DFT results

| crystal | functional | remark | result |
|---|---|---|---|
| non-crystalline As16In8Te76 | r2SCAN+rVV10 | a learned potential made the glass | harmonic phonon specific heat at 500 K 0.209 J/g·K; harmonic phonon specific heat at 600 K 0.210 J/g·K |
| non-crystalline Al0.89Si0.11O1.555 | r2SCAN+rVV10 | a learned potential made the glass; this method failed its lab check; its conductivities tend to be low | thermal conductivity (Allen-Feldman, 100 K) 0.544 W/m·K; thermal conductivity (Allen-Feldman, 150 K) 0.865 W/m·K; thermal conductivity (Allen-Feldman, 200 K) 1.11 W/m·K; thermal conductivity (Allen-Feldman, 250 K) 1.29 W/m·K; thermal conductivity (Allen-Feldman, 400 K) 1.60 W/m·K; thermal conductivity (Allen-Feldman, 500 K) 1.70 W/m·K |
| non-crystalline Ta0.43Hf0.32Y0.25O2.09 | r2SCAN+rVV10 | a learned potential made the glass | gravimetric density 7.909 g/cc; Young's modulus 108.302 GPa; average cation coordination number 6.186; average distance between bonded atoms 2.107 Å; ΔEf -3.455 eV atom⁻¹ |
| non-crystalline Al0.53B0.4Si0.07O1.535 | r2SCAN+rVV10 | a learned potential made the glass | average Born dynamical charge of aluminum 2.76 e; average Born dynamical charge of boron 2.20 e; average Born dynamical charge of oxygen -1.66 e; average Born dynamical charge of silicon 3.19 e |
| non-crystalline As30Ge35Se35 | r2SCAN with HSE06's shift | a learned potential made the glass; this method failed a lab check: Tauc gap, between like materials | computed Tauc gap energy ET 0.934 eV |
| non-crystalline B54C46 (ρ = 1.868 g/cm³) | r2SCAN+rVV10 | a learned potential made the glass | glass-limit thermal conductivity at room temperature from Cahill's formula 1.7 W/m·K; Cahill–Pohl κ_min in the high-temperature limit 2.8 W/m·K; longitudinal sound speed cL 11.0 km s⁻¹; transverse acoustic velocity 6.31 km s⁻¹ |
| amorphous Hf54Al23Si23 oxynitride with 50% N | r2SCAN+rVV10 | a learned potential made the glass; this method failed its lab check; its conductivities tend to be low | thermal conductivity (Allen-Feldman, 600 K) 0.911 W/m·K |
| non-crystalline Ta0.52Hf0.48O2.26 | r2SCAN+rVV10 | a learned potential made the glass | average Born dynamical charge of hafnium 5.20 e; average Born dynamical charge of oxygen -2.49 e; average Born dynamical charge of tantalum 6.02 e |